Simulation summary

* Ag9In4 in P-43m, neutral Ag interstitial, 52-atom cell, Ag-rich: GGA-PBEsol (remark: doubtful) formation energy 1.43 eV